Task: estimate the rev-vdW-DF2 result for tetragonal CsAuCl3 perovskite in I4/mmm.
Answer: net magnetic moment μ 0.00 μB/atom

Task: estimate the DFT-r2SCAN result for trigonal Ge1 I1 Na1 O6 in P312, #149.
Answer: net magnetic moment μ 0.00 μB/atom

Task: estimate the DFT-r2SCAN result for orthorhombic Ca1 Li1 Tl1 in Pnma, #62.
Answer: net magnetic moment μ 0.00 μB/atom

Q: What does DFT-HSE06 give for trigonal F6 Ra2 Sr1 in P-3m1, #164?
A: The net magnetic moment μ is 0.00 μB/atom.

Q: What does DFT-r2SCAN give for trigonal H1 In1 S2 in P3m1, #156?
A: The net magnetic moment μ is 0.00 μB/atom.

Task: estimate the r2SCAN+rVV10 result for hexagonal Be1 H1 N1 in P6/m, #175.
Answer: net magnetic moment μ 0.00 μB/atom

Q: What does r2SCAN+rVV10 give for orthorhombic F3 S1 Ta1 in Immm, #71?
A: The net magnetic moment μ is 0.00 μB/atom.

Q: What does DFT-r2SCAN give for monoclinic Zn3(BO3)2?
A: The net magnetic moment μ is 0.00 μB/atom.

Task: estimate the r2SCAN+rVV10 result for tetragonal P1 Ta4 Te4 in P4/mcc, #124.
Answer: net magnetic moment μ 0.00 μB/atom

Task: estimate the DFT-r2SCAN result for Sr3O2(CN2) in P-3m1.
Answer: net magnetic moment μ 0.00 μB/atom

Q: What does DFT-r2SCAN give for BaAu2H in Imm2?
A: The net magnetic moment μ is 0.00 μB/atom.

Q: What does DFT-PBEsol give for HfH in R-3m?
A: The net magnetic moment μ is 0.00 μB/atom.

Q: What does DFT-r2SCAN give for rhombohedral Os1 Sb1 Ti5 in R3m, #160 (remark: the magnetic order is undecided)?
A: The net magnetic moment μ is 0.00 μB/atom.

Q: What does r2SCAN+rVV10 give for tetragonal Cl2 I1 K1 in P4/mmm, #123?
A: The net magnetic moment μ is 0.00 μB/atom.

Task: estimate the DFT-r2SCAN result for orthorhombic Br6 Cl2 Li6 Mg1 in Imm2, #44.
Answer: net magnetic moment μ 0.00 μB/atom

Task: estimate the DFT-PBE result for hexagonal Lu1 Ni1 P1 in P-6m2, #187.
Answer: net magnetic moment μ 0.00 μB/atom

Task: estimate the DFT-r2SCAN result for rhombohedral C4 Mo1 Nb1 Sc2 in R-3m, #166.
Answer: net magnetic moment μ 0.00 μB/atom

Task: estimate the DFT-r2SCAN result for LiSc2BeC4 in Immm.
Answer: net magnetic moment μ 0.00 μB/atom

Task: estimate the r2SCAN+rVV10 result for PdP4S3 in I-43m.
Answer: net magnetic moment μ 0.00 μB/atom

Task: estimate the DFT-HSE06 result for orthorhombic F2 H1 K1 in Pnnm, #58.
Answer: net magnetic moment μ 0.00 μB/atom

Task: estimate the r2SCAN+rVV10 result for PtIrTe3 in R-3m.
Answer: net magnetic moment μ 0.00 μB/atom

Task: estimate the DFT-r2SCAN result for tetragonal Bi1 Cu1 O1 Th1 in P4/nmm, #129.
Answer: net magnetic moment μ 0.00 μB/atom

Q: What does DFT-r2SCAN give for orthorhombic C1 K1 N1 O1 in Amm2, #38?
A: The net magnetic moment μ is 0.00 μB/atom.

Q: What does DFT-r2SCAN give for orthorhombic Os1 S1 Si1 in Pmn2_1, #31?
A: The net magnetic moment μ is 0.00 μB/atom.